{"formula": "NbP6O12", "sg": "R-3", "case": "+2.4% biaxial strain in the (0001) plane, other dimensions held", "xc": "r²SCAN+D3(BJ)", "electronic DOS in a window of about ±0.4 eV centered on the Fermi energy [states/eV per atom]": 0.289, "strain energy per atom [meV atom⁻¹]": 0.943, "avg. in-plane stress (+ = tension) [GPa]": 0.780}
{"formula": "hexagonal Sn4CdTe5 (tin cadmium telluride)", "sg": "#187", "xc": "TASK", "electronic DOS in a window of about ±0.4 eV centered on the Fermi energy [states/eV per atom]": 0.077}
{"formula": "orthorhombic Ag3BiSe4 (silver bismuth selenide)", "sg": "#38", "xc": "GGA-PBEsol", "electronic DOS in a window of about ±0.4 eV centered on the Fermi energy [states/eV per atom]": 0.528, "total-energy difference E − E(ordered I-42m) [meV atom⁻¹]": -1.281}
{"formula": "orthorhombic Fe3Pd5 intermetallic", "sg": "#65", "case": "NM calculation", "xc": "vdW-DF-cx", "electronic DOS in a window of about ±0.4 eV centered on the Fermi energy [states/eV per atom]": 2.172}
{"formula": "tetragonal LaAg2AlPb intermetallic", "sg": "#123", "xc": "N12", "electronic DOS in a window of about ±0.4 eV centered on the Fermi energy [states/eV per atom]": 0.561}
{"formula": "tetragonal Nb4O5 (niobium oxide)", "sg": "#137", "case": "(110) biaxial strain, ε = -2.4%", "xc": "GGA-PBEsol", "electronic DOS in a window of about ±0.4 eV centered on the Fermi energy [states/eV per atom]": 0.279, "strain energy per atom [meV atom⁻¹]": 19.96, "avg. in-plane stress (+ = tension) [GPa]": -11.43}
{"formula": "hexagonal Ni3GeTe2", "sg": "#194", "xc": "BEEF-vdW", "electronic DOS in a window of about ±0.4 eV centered on the Fermi energy [states/eV per atom]": 0.616}
{"formula": "tetragonal Ca4Hf3RuO12 (calcium hafnium ruthenium oxide)", "sg": "#123", "xc": "BEEF-vdW", "electronic DOS in a window of about ±0.4 eV centered on the Fermi energy [states/eV per atom]": 0.132, "DOS spin polarization near EF [%]": -45.62, "largest on-site spin moment [μ_B]": 1.458}
{"formula": "cubic InSnBi intermetallic", "sg": "#215", "xc": "WC", "remark": "doubtful", "electronic DOS in a window of about ±0.4 eV centered on the Fermi energy [states/eV per atom]": 0.569}
{"formula": "trigonal BaLuP2O8", "sg": "#164", "case": "(0001) biaxial strain, ε = -1%", "xc": "HSE", "electronic DOS in a window of about ±0.4 eV centered on the Fermi energy [states/eV per atom]": 0.649, "strain energy per atom [meV atom⁻¹]": 1.305, "avg. in-plane stress (+ = tension) [GPa]": -1.417}
{"formula": "SnSi7C3Ge5", "sg": "R3m", "case": "+1.5% shear strain between [1-100] and [11-20]", "xc": "DFT-LDA", "electronic DOS in a window of about ±0.4 eV centered on the Fermi energy [states/eV per atom]": 0.107}
{"formula": "orthorhombic FeCo3 intermetallic", "sg": "#59", "xc": "BEEF-vdW", "electronic DOS in a window of about ±0.4 eV centered on the Fermi energy [states/eV per atom]": 1.424, "DOS spin polarization near EF [%]": -11.51, "largest on-site spin moment [μ_B]": 2.452}
{"formula": "Mn3Al2B2", "sg": "Cmmm", "case": "no spin", "xc": "GGA-PBEsol", "electronic DOS in a window of about ±0.4 eV centered on the Fermi energy [states/eV per atom]": 0.885, "energy difference ΔE with respect to the ferromagnetically initialised state [meV per Mn atom]": 51.60}
{"formula": "orthorhombic PdCN2", "sg": "#63", "case": "in the NiCN2 lattice", "xc": "GGA-PBEsol", "remark": "doubtful: a missing or small moment may come from starting with too little spin, or none", "electronic DOS in a window of about ±0.4 eV centered on the Fermi energy [states/eV per atom]": 0.270}
{"formula": "trigonal Pb3In2Zn2P4 (lead indium zinc phosphide)", "sg": "#164", "case": "in the Pb3Ag2Zn2P4 lattice", "xc": "BLYP", "electronic DOS in a window of about ±0.4 eV centered on the Fermi energy [states/eV per atom]": 0.238}
{"formula": "monoclinic SbTeSe4", "sg": "#15", "xc": "rev-vdW-DF2", "electronic DOS in a window of about ±0.4 eV centered on the Fermi energy [states/eV per atom]": 0.374}